Simulation summary

compound	symmetry	functional	net spin moment [μB/atom]
orthorhombic MgRb<sub>2</sub>SiTe<sub>2</sub>Se<sub>2</sub>	Fmm2	r2SCAN+rVV10	0.00